1. amorphous InGaZnO4 with a low mass density of 5.24 g cm⁻³, O atom (bonded to 1 In, 1 Ga and 2 Zn; 2.81 Å from the defect) at an O vacancy holding one H (charge +1; as H on metal; the missing O was bonded to 1 In, 2 Ga and 1 Zn; nearest metals Ga at 2.0 Å, Ga at 2.0 Å, Zn at 2.1 Å, In at 2.4 Å and Zn at 3.7 Å): r²SCAN (remark: such values missed their lab check; a learned potential made the glass; the structure isn't a minimum in HSE06) oxygen-17 quadrupolar coupling C_Q -3.29 MHz, EFG tensor asymmetry 0.24